Computed values

[transition-state theory on rev-vdW-DF2//r2SCAN+rVV10] (100) face of silicon in the 2×1 reconstruction, with each dimer passivated by one NH2 and one H and NH2 confined to one side of the row, etch step (*Si)2(*SiH)Si(NH2) + HF(g) + H2O(g) → (*Si)(*SiH)SiF(NH2) + *SiH + H2O(g) (HF breaking the Si-Si back bond, with H2O as the proton's relay), lateral cell size: 1.18 nm² (remark: r2SCAN+rVV10 missed its lab check on barriers): log10 of the rate constant of crossing the barrier in s⁻¹ (from the adsorbed state, 25 °C) = -16.1, log10 of the rate constant of crossing the barrier in s⁻¹ (from the adsorbed state, 250 °C) = -4.0, log10 of the rate constant of crossing the barrier in s⁻¹ (from the adsorbed state, 600 °C) = 2.5
[PBE0-D3(BJ)] gaseous InBr3(AsH3): dipole moment = 5.06 D, HOMO energy = -8.18 eV, theoretical HOMO-LUMO gap = 5.89 eV, zero-point energy = 69.0 kJ/mol, standard entropy at 298 K = 453 J/(mol K), harmonic wavenumber of the strongest infrared band = 881 cm-1
[rev-vdW-DF2] CH2N(ads) → HCN(ads) + H(ads) on CoAl(110) with mixed Al/Co termination (remark: this method missed its lab check): activation barrier from the adsorbed reactant = 0.89 eV
[r2SCAN on r2SCAN+rVV10 geometries] surface-fluorinated (111)-oriented bixbyite Y2O3 (fluorine areal density 9.3 nm⁻²), surface O atom (bonded to 4 Y; 1.9 Å below the surface's top heavy atom; one of 14 alike) (remark: one of several forms of this termination): Bader charge of O (ground state) = -1.45 e, Bader charge of O (with the core hole, counting its charge) = -0.86 e, range of the initial-state O 1s shifts over the like atoms (highest less lowest) = 0.79 eV
[r2SCAN+rVV10//rev-vdW-DF2] decomposition of adsorbed Ti(CH3CH(CH2)CH3)(CH3)Cl2 to adsorbed Ti(CH3C(CH2)CH3)(CH3)Cl2 and an adsorbed hydrogen atom on the aluminum-terminated (110) surface of Al3Ti (remark: the same calculation in rev-vdW-DF2 missed its lab check; may include the slab's own magnetism; further bonds break past the saddle): activation barrier from the adsorbed reactant = 0.83 eV
[B3LYP-D4/C-PCM] Si–O bond cleavage in Si(OSiH3)F2-OSiH3 (SiO2 cluster model) by HF2⁻ and NH4⁺ in aqueous solution, microsolvated by 3 additional H2O, c(preassociated etchant) = 1 mol/L, associative path (remark: this method missed its lab check): Gibbs energy rise at 25 °C (between the two points that set ωB97M-V's barrier) = 50.9 kJ/mol
[ωB97X-D3(BJ)] gaseous Ga(NEtMe)3⁻, doublet, anion of: tris(ethylmethylamido)gallium: zero-point energy = 8.947 eV
[r2SCAN meta-GGA] non-crystalline In–Ga–Zn oxide with [In]:[Ga]:[Zn] = 1:3:2, O atom (bonded to 2 In and 2 Zn; 3.68 Å from the defect) at interstitial H (charge +1; as a hydroxyl; nearest metals Ga at 2.5 Å, Zn at 2.6 Å, Zn at 2.6 Å, Zn at 2.7 Å and Zn at 2.7 Å) (remark: not checked against measurements; a learned potential made the glass; without the cell's charged background, about 0.2 eV higher per unit of positive charge; with the core hole its sign may differ): initial-state O 1s binding-energy shift (relative to its element's mean in the defect-free film) = 0.19 eV, initial-state O 1s binding-energy shift (relative to the same atom without the defect) = 0.03 eV
[ωB97X-D3(BJ)] gaseous POCl⁻, doublet, anion of: chlorooxophosphorus: P-O distance = 1.508 Å, P-Cl distance = 2.267 Å, Cl-P-O angle = 107 degrees
[HSE06 (relaxed in HSE06)] hydrogen interstitial in low-density a-InGaZnO4 with a density of 4.75 g cm⁻³, mean over samples (remark: a learned potential made the glass; the activation energy is too high, to judge by measurements): long-range migration barrier from the deepest site (charge +1) = 1.60 eV
[RPBE//rev-vdW-DF2] reaction Ti(N(CH3)2)2(NH3)* → Ti(N(CH3)2)2(NH2)* + H* on N/Ti-terminated TiN(100) (remark: the barrier may be too low, as DFT didn't follow the whole path): activation barrier from the adsorbed reactant = 0.46 eV
[harmonic transition-state theory on optB88-vdW//rev-vdW-DF2] the reaction AlH2(N(CH3)3)* → AlH2* + N(CH3)3* on Ni(111) (remark: the same calculation in rev-vdW-DF2 missed its lab check on barriers; only an estimate, as no saddle converged; a reactant or product has no intact minimum; further bonds break past the saddle): log10 of the forward rate constant in s⁻¹ (200 °C) = 0.3, log10 of the forward rate constant in s⁻¹ (300 °C) = 2.3, log10 of the forward rate constant in s⁻¹ (400 °C) = 3.7